- Pd2NiTe6 (C2/m), (010) surface, 8.0 Å film: r2SCAN surface energy γ 0.51 J/m²
- InAlS2(100) surface (I4/mcm), slab thickness = 11.7 Å: PBEsol surface energy γ 0.18 J/m²